Calculated properties

HSE06 predicts that the (100) Zn2InAl2 surface [I4/mmm] (7.9 Å thin film) (remark: doubtful: it includes the strain energy of another functional's geometry) has a surface energy of 0.87 J m-2.
r2SCAN predicts that the (001) CaPt4Ge2 surface [P4_2/mnm] (9.8 Å thin film) has a surface energy of 1.42 J m-2.
r2SCAN gives the (010) InAl2NAs2 surface [Cm] (3.7 Å thin film) a surface energy of 0.51 J m-2.
r2SCAN gives the (110) V3Ru surface [Fm-3m] (6.3 Å thin film) a surface energy of 3.08 J m-2.
PET-OMat-S (machine-learned potential) predicts that the (001) surface of RuCoAl [Cmcm] (10.6 Å film) has a surface energy of 1.75 J m-2.
vdW-DF3-opt2 predicts that the (0001) VMo4 surface [R-3m] (17.9 Å thin film) (remark: doubtful: it includes the strain energy of another functional's geometry) has a surface energy of 3.47 J m-2.
PBEsol predicts that the (010) ordered Cd0.5Hg0.5S0.25Te0.75 surface [Cm] (4.5 Å thin film) has a surface energy of 0.18 J m-2.
HSE06 predicts that the (100) Ba2SbSnP surface [P2_1/m] (14.7 Å thin film) has a surface energy of 0.27 J m-2.
r2SCAN predicts that the (100) ordered GaAs0.8Sb0.2 surface [I-4] (4.5 Å thin film) has a surface energy of 1.13 J m-2.
r2SCAN predicts that the (110) BaSr4Ca8 surface [C2/m] (5.2 Å thin film) has a surface energy of 0.46 J m-2.
MEAM (force field) gives the (101) MnNi2 surface [I4_1/amd] (10.4 Å thin film) a surface energy of 1.95 J m-2.
PET-OMAD-S (machine-learned potential) gives the (11-20) ScZrP2 surface [R-3m] (9.2 Å thin film) a surface energy of 1.73 J m-2.
rVV10 predicts that the (100) MgBi2 surface [C2/m] (10.2 Å thin film) (remark: doubtful: it includes the strain energy of another functional's geometry) has a surface energy of 0.43 J m-2.
r2SCAN+rVV10 predicts that the (10-10) surface of MgCuP [P63mc] (10.2 Å film) has a surface energy of 1.22 J m-2.
PET-OMat-S (machine-learned potential) gives the (100) dichromium boride surface [I4/mcm] (7.6 Å thin film) a surface energy of 4.12 J m-2.
Stillinger-Weber (force field) predicts that the (110) ordered Cd0.5Hg0.5Te surface [I-42d] (6.9 Å thin film) has a surface energy of 0.51 J m-2.